Simulation summary

When Se substituting for N in Sc4InGaN2 in P-6m2 (1 in 8) is calculated with LDA (remark: doubtful: it includes the strain energy of another functional's geometry), the substitutional energy is 2.89 eV. We ran PBEsol on the Cr_{Mg} defect in B4 magnesium selenide (1 in 24) and found that its cell spin magnetic moment is 4 μ_B and its highest spin moment of any atom is 3.444 μ_B.